First-principles data

When Pt₂Pd₂Co₅ [C2/m] is calculated with EAM (force field), the G_Hill is 61.24 GPa, the E_Hill is 167.7 GPa, the Hill-averaged Poisson ratio is 0.369, the isotropic aggregate V_P is 4.765 km/s, the aggregate shear-wave velocity V_S is 2.173 km/s and the elastic-constant Debye temperature T_D is 312.0 K.
When LiRhSe₂ [P3̄m1] (at 4 GPa) is calculated with r²SCAN, the G_Hill is 42.62 GPa, the E_Hill is 108.9 GPa, the C11 is 171.9 GPa, the C12 is 68.46 GPa and the C13 is 54.29 GPa.
When Co₃PtNi₄ [Cm] is calculated with PET-OMat-S (machine-learned potential), the G_Hill is 97.26 GPa, the E_Hill is 244.9 GPa, the Hill-averaged Poisson ratio is 0.259, the isotropic aggregate V_P is 5.231 km/s, the aggregate shear-wave velocity V_S is 2.984 km/s and the elastic-constant Debye temperature T_D is 437.0 K.
When Ga₂Al₄AsBi₅ [P3m1] (on the lattice of Ga2Al4AsSb5) is calculated with r²SCAN, the G_Hill is 27.46 GPa, the E_Hill is 72.35 GPa, the C11 is 107.9 GPa, the C12 is 50.04 GPa, the C13 is 40.26 GPa and the C33 is 117.9 GPa.
We ran r²SCAN on GaSeS [P1] and found that its G_Hill is 15.81 GPa, its E_Hill is 39.03 GPa, its Hill-averaged Poisson ratio is 0.234, its isotropic aggregate V_P is 3.331 km/s and its aggregate shear-wave velocity V_S is 1.963 km/s.
We ran PET-OMAD-S (machine-learned potential) on Sc₄Tl₄Te₇Se [R3m] and found that its G_Hill is 18.00 GPa, its E_Hill is 46.46 GPa, its C11 is 56.56 GPa, its C12 is 22.14 GPa, its C13 is 27.38 GPa and its C33 is 67.69 GPa.
We ran MACE-MPA-0 (machine-learned potential) on TiTaPt₂AlCu₃ [Pmm2] and found that its G_Hill is 55.40 GPa, its E_Hill is 150.3 GPa, its Hill-averaged Poisson ratio is 0.356, its isotropic aggregate V_P is 4.558 km/s, its aggregate shear-wave velocity V_S is 2.152 km/s and its elastic-constant Debye temperature T_D is 295.6 K.
We ran SevenNet-0 (machine-learned potential) on Ta₂Nb₅ [C2/m] and found that its G_Hill is 8.22 GPa, its E_Hill is 24.29 GPa, its Hill-averaged Poisson ratio is 0.477, its isotropic aggregate V_P is 4.215 km/s, its aggregate shear-wave velocity V_S is 0.876 km/s and its elastic-constant Debye temperature T_D is 113.1 K.
We ran rev-vdW-DF2 on BiSeBr [P6₃mc] and found that its G_Hill is 12.24 GPa, its E_Hill is 31.05 GPa, its C11 is 52.29 GPa, its C12 is 19.92 GPa and its C13 is 12.01 GPa.
We ran r²SCAN on CaPbSeO6 [P312] and found that its G_Hill is 47.73 GPa, its E_Hill is 124.0 GPa, its C11 is 227.6 GPa, its C12 is 122.0 GPa and its C13 is 51.54 GPa.
We ran MACE-MPA-0 (machine-learned potential) on Sc₅Pt₄Li [P4/mmm] and found that its G_Hill is 35.46 GPa, its E_Hill is 93.55 GPa, its C11 is 128.7 GPa, its C12 is 85.43 GPa, its C13 is 62.86 GPa and its C33 is 106.9 GPa.
When delafossite YCuO₂ [R3̄m] is calculated with r²SCAN, the G_Hill is 36.57 GPa, the E_Hill is 100.2 GPa, the C11 is 191.7 GPa, the C12 is 68.24 GPa and the C13 is 93.39 GPa.
When ZnInPTe [R3m] is calculated with PET-OMAD-S (machine-learned potential), the G_Hill is 25.95 GPa, the E_Hill is 67.37 GPa, the C11 is 98.98 GPa, the C12 is 37.97 GPa, the C13 is 30.12 GPa and the C33 is 105.9 GPa.
We ran PET-OMAD-S+D3(BJ) (machine-learned potential) on Hg₂GeSiP₄ [I4̄] and found that its G_Hill is 37.04 GPa, its E_Hill is 97.22 GPa, its C11 is 122.1 GPa, its C12 is 69.24 GPa, its C13 is 71.09 GPa and its C33 is 110.4 GPa.
We ran SevenNet-0 (machine-learned potential) on BaY₂Se₃ [P3̄m1] (P-3m1 order) and found that its G_Hill is 19.56 GPa, its E_Hill is 52.35 GPa, its C11 is 80.24 GPa, its C12 is 39.29 GPa, its C13 is 43.63 GPa and its C33 is 72.15 GPa.
We ran PET-OMat-S (machine-learned potential) on CsSnSbBr6 [P312] and found that its G_Hill is 2.84 GPa, its E_Hill is 7.71 GPa, its C11 is 16.86 GPa, its C12 is 11.54 GPa, its C13 is 6.51 GPa and its C33 is 8.06 GPa.
When Sn₂TiS₆ [P3̄1m] is calculated with rev-vdW-DF2, the G_Hill is 19.66 GPa, the E_Hill is 49.59 GPa, the C11 is 111.0 GPa, the C12 is 34.85 GPa, the C13 is 16.20 GPa and the C33 is 28.67 GPa.
We ran GGA-PBEsol on Sn2GeSi5 [Amm2] and found that its G_Hill is 45.09 GPa, its E_Hill is 112.1 GPa, its Hill-averaged Poisson ratio is 0.243, its Vickers hardness predicted by an empirical model is 6.808 GPa and its isotropic aggregate V_P is 5.790 km/s.
We ran r²SCAN on rock-salt HgS [Fm3̄m] (remark: doubtful) and found that its G_Hill is 16.94 GPa, its E_Hill is 47.38 GPa, its Hill-averaged Poisson ratio is 0.398, its isotropic aggregate V_P is 3.299 km/s, its aggregate shear-wave velocity V_S is 1.358 km/s and its elastic-constant Debye temperature T_D is 165.8 K. Experiment gives HgS (cinnabar, P3121) a longitudinal speed of sound of 2.4 km/s and a transverse speed of sound of 1.27 km/s. Experiment gives HgS (phase not stated) a Debye temperature of 152 K (calorimetric, extrapolated to 0 K).
We ran PET-OMat-S (machine-learned potential) on VB₄ [Immm] and found that its G_Hill is 238.2 GPa, its E_Hill is 542.3 GPa, its Hill-averaged Poisson ratio is 0.138, its isotropic aggregate V_P is 11.96 km/s, its aggregate shear-wave velocity V_S is 7.753 km/s and its elastic-constant Debye temperature T_D is 1272 K.
When C₇H₇BrN₂O [P1̄] is calculated with r2SCAN+D3(BJ), the G_Hill is 5.24 GPa, the E_Hill is 13.90 GPa and the Hill-averaged Poisson ratio is 0.327.
When AuZn₅ [P4/mmm] is calculated with PET-MAD-S 1.6 (machine-learned potential), the G_Hill is 7.29 GPa, the E_Hill is 21.25 GPa, the ΔE (vs. Cmmm phase) is 52.13 meV per atom and the Hill-averaged Poisson ratio is 0.457.
When Cu₄NiAl₅ [P4/mmm] is calculated with PET-OMat-S (machine-learned potential), the G_Hill is 27.69 GPa, the E_Hill is 77.24 GPa, the C11 is 144.5 GPa, the C12 is 121.9 GPa, the C13 is 121.1 GPa and the C33 is 118.9 GPa.
We ran rev-vdW-DF2 on TiS₂ [P6₃mc] and found that its G_Hill is 22.83 GPa, its E_Hill is 57.37 GPa, its C11 is 134.6 GPa, its C12 is 25.38 GPa, its C13 is 12.80 GPa and its C33 is 41.11 GPa.